With r²SCAN, we obtain for PbAu2Ca2 (space group P4/mbm) a formation energy of -0.77 eV atom⁻¹.